Within r²SCAN+rVV10, the etch step *W + *NH2 + HF(g) → *W-F + NH3(g) (HF turning NH2 into NH3; once the site has reacted with 2 HF) on bare tetragonal W2N(001), of the β-Mo2N type (1.46 nm² cell) (remark: not checked against measurements; a better way to the gas may need less; the surface is metastable, as it has a lower form) is found to have a desorption energy of the gaseous reaction product of 1.96 eV.
The etch step *Ga + *PH2 + HF(g) → *Ga-F + PH3(g) (HF turning PH2 into PH3; once the site has reacted with 2 HF) on (110) face of GaP with no preadsorbed species (supercell cross-section 1.25 nm²) was studied in r²SCAN+rVV10 (remark: not checked against measurements; a better way to the gas may need less; includes a rearrangement after desorption), where its energy required to desorb the volatile reaction product equals 1.12 eV.